Calculations on Ga3PAsSb (P3m1) with optB88-vdW yield an electronic density of states near the Fermi level (within about 0.2 eV) of 0.028 states/eV per atom.
With r2SCAN meta-GGA, we obtain for the (100) surface plane of Ag2NiSn (P4/nmm, no. 129) (slab thickness = 6.2 Å) an E_vac − E_F of 4.45 eV.
Calculations on HfSnS2Se2 (P2/m, no. 10) with PET-OMat-S+D3(BJ) (machine-learned potential) yield a mean atomic volume of 23.7 Å^3/atom.
Calculations on a neutral missing cadmium atom in ordered Cd0.5Zn0.5S (P3m1, no. 156) (36-atom supercell) with DFT (PBE) (remark: doubtful: the moment doesn't fit the electron count, so bands are partly filled on this k-mesh) yield a cell spin magnetic moment of 1.253 μ_B and a largest on-site spin moment of 0.139 μ_B.
Calculations on the (001) surface of AuCuAl2 (P21/m) (18.9 Å film) with DFT (PBEsol) yield an average nearest-neighbor distance of 2.493 Å, a slab thickness between the outermost nuclei of 18.05 Å and a shortest interatomic contact of 2.393 Å.
With DFT (PBEsol), we obtain for the (110) surface plane of L10 NiFe (slab thickness = 5.2 Å) an average nearest-neighbor distance of 2.444 Å, a slab thickness between the outermost nuclei of 3.469 Å and a shortest interatomic contact of 2.431 Å.
With MACE-MPA-0 (machine-learned potential), we obtain for scandium on the yttrium site in LaYAl2O6 (R32, no. 155) (sublattice concentration 1/4) an energy of substitution of 1.07 eV.
With DFT-LDA, we obtain for ZrS (P6_3/mmc, no. 194) an electronic density of states near the Fermi level (within about 0.2 eV) of 0.419 states/eV per atom and an average v_F of 3.722 10⁵ m/s.
With DFT (PBE), we obtain for a (11-20) slab of LiGaSe2 (ca. 8 Å thick, in the ordered crystal's own setting) a cell parameter a of 7.024 Å, a length of lattice vector b of 7.185 Å, an average nearest-neighbor distance of 2.388 Å and a thickness t measured between outermost atomic centres of 7.124 Å.
Calculations on Ti2Te2P (R-3m, no. 166) with LDA (VWN) yield an electronic density of states near the Fermi level (within about 0.2 eV) of 0.469 states/eV per atom.
With DFT (PBEsol), we obtain for neutral fluorine in an interstitial position in ordered Ge0.5Si0.5O2 (C2, no. 5) (36-atom supercell) a cell spin magnetic moment of 1 μ_B and a largest on-site spin moment of 0.334 μ_B.
Calculations on the (11-20) surface of C7Si (P3m1) (6.6 Å film) with HSE06 hybrid DFT (remark: doubtful: so small a gap may close between the k-points) yield a calculated E_g of 0.10 eV.
Calculations on ordered Sn0.05Ge0.05Si0.9 (Cm, no. 8) with MACE-MPA-0 (machine-learned potential) yield an isotropic shear modulus μ (Hill approximation) of 44.61 GPa, a Young's modulus (Voigt–Reuss–Hill average) of 113.5 GPa, a highest Gamma-point phonon wavenumber of the calculated cell of 421.4 cm-1, an alloy formation enthalpy from the Cm parent compounds GeSi9 and SnSi9 of -0.777 meV/atom, a Poisson's ratio (Hill) of 0.272 and a hardness (Vickers, empirical estimate) of 6.737 GPa.
With PBEsol+D3(BJ)+U, we obtain for bromine on the sulfur site in sphalerite (ZnS) (sublattice concentration 1/16) a calculated largest energy gap near the Fermi level of 2.173 eV and a calculated gap between the highest occupied and lowest unoccupied levels of 0.000 eV. Experiment gives undoped ZnS (zincblende, F-43m) a band gap of 3.54 eV (300 K, direct).
Calculations on CdIn6As4Sb3 (P1) (close pair) with r2SCAN+SOC (remark: doubtful: it includes the strain energy of another functional's geometry) yield an E(pair) − E(isolated defects) of 0.187 eV.
With DFT-LDA, we obtain for yttrium on the hafnium site in HfTaC2 (R-3m, no. 166) (sublattice concentration 1/7) an electronic density of states near the Fermi level (within about 0.4 eV) of 0.261 states/eV per atom.
Calculations on NiPdPt2Co4O8 (C2/m, no. 12) with DFT (PBEsol) (remark: doubtful) yield a net spin moment of 0.03 μB/atom.
Calculations on selenium on the bromine site in Mg4AsBr3Cl2 (P31m, no. 157) (sublattice concentration 1/9) with PBEsol+D3(BJ) yield a calculated largest energy gap near the Fermi level of 0.986 eV and a calculated gap between the highest occupied and lowest unoccupied levels of 0.464 eV.
With DFT (PBEsol), we obtain for a (11-20) slab of SrGaAl (≈11 Å thick, Al → Sn substitution at the outermost Al sites) an E_vac − E_F of 3.75 eV.
Calculations on Hf3Zr2TiN6 (C2/m, no. 12) with MACE-MPA-0 (machine-learned potential) yield a wavenumber of the lowest-lying optical phonon at the Brillouin zone centre (negative if imaginary) of 98.27 cm-1.
With DFT (PBE), we obtain for MgHg3Ge2Se8 (C2, no. 5) a mean bond length at the Hg site for 4-fold coordination of 2.725 Å and a mean bond length at the Mg site for 4-fold coordination of 2.622 Å.
With PBE+rVV10L, we obtain for the (110) surface plane of ordered Ba0.5Sr0.5O (P4/mmm, no. 123) (slab thickness = 13.6 Å) an ionisation energy of 3.13 eV.
With r2SCAN meta-GGA, we obtain for CoNiSi2 (Pmn2_1, no. 31) (biaxially strained by -1.5% in the ordered crystal's own (100) plane) an electronic density of states near the Fermi level (within about 0.4 eV) of 0.275 states/eV per atom.
Calculations on rhenium on the molybdenum site in a sheet of MoS2 (14.3% Re doping) with TPSS (remark: doubtful: the moment doesn't fit the electron count, so bands are partly filled on this k-mesh) yield a cell spin magnetic moment of 0.556 μ_B and a largest on-site spin moment of 0.206 μ_B.